DFT results

Calculations on HfMo₃N₄ in P2/m (strained +2.25% in shear between [001] and [010]) with DFT-r2SCAN yield a mean distance to the closest neighbouring atom of 2.178 Å, a minimum first-shell distance around Mo of 2.173 Å and a maximum first-shell bond length around molybdenum of 2.231 Å. Calculations on In₂BPSb₂ in C2/m with PET-MAD-S 1.6 (machine-learned potential) yield a mean atomic volume of 23.5 A^3/atom.